First-principles data

## Cu6As (R-3m, no. 166)
r2SCAN results
plasma frequency: 6.38 eV
root mean square (RMS) electron velocity on the Fermi surface: 8.86 ×10⁵ m/s
ρ_0 × λ: 11.1 ×10⁻¹⁶ Ω m²
plasma frequency along the direction where it is lowest: 6.35 eV
largest principal plasma frequency: 6.40 eV
best-axis ρλ: 10.9 ×10⁻¹⁶ Ω m²

## CrTiSe3 (P21/m, no. 11)
r2SCAN results
plasma frequency: 0.96 eV
root mean square (RMS) electron velocity on the Fermi surface: 2.05 ×10⁵ m/s
ρ_0 × λ: 117 ×10⁻¹⁶ Ω m²
plasma frequency along the direction where it is lowest: 0.59 eV
largest principal plasma frequency: 1.26 eV
best-axis ρλ: 74.0 ×10⁻¹⁶ Ω m²

## YWN2 (Pnma, no. 62)
r2SCAN results
plasma frequency: 1.82 eV
root mean square (RMS) electron velocity on the Fermi surface: 5.22 ×10⁵ m/s
ρ_0 × λ: 79.3 ×10⁻¹⁶ Ω m²
plasma frequency along the direction where it is lowest: 1.47 eV
largest principal plasma frequency: 2.20 eV
best-axis ρλ: 56.7 ×10⁻¹⁶ Ω m²

## Ti2MoGa (P4/mmm, no. 123)
r2SCAN results
plasma frequency: 4.18 eV
root mean square (RMS) electron velocity on the Fermi surface: 4.26 ×10⁵ m/s
ρ_0 × λ: 12.5 ×10⁻¹⁶ Ω m²
plasma frequency along the direction where it is lowest: 3.42 eV
largest principal plasma frequency: 4.52 eV
best-axis ρλ: 10.9 ×10⁻¹⁶ Ω m²